Simulation summary

| Formula | System | Theory | Remark | Thermodynamic charge-state transition energy (+4/+2) measured from the valence band top of amorphous In<sub>2</sub>O<sub>3</sub> [eV] |
|---|---|---|---|---|
| missing O atom with 2 H atoms added, near the boundary of amorphous HfO<sub>2</sub> on amorphous In<sub>2</sub>O<sub>3</sub> | 1.3 Å into the a-In<sub>2</sub>O<sub>3</sub> from interface 1 | r2SCAN | one site in one model; one charge is only metastable; the glass itself may hold the carrier; the passivant doesn't stay bonded at the defect; a nearby site is lower; a lower state of another sort isn't counted; the same calculation in HSE06 missed its lab check | 1.71 |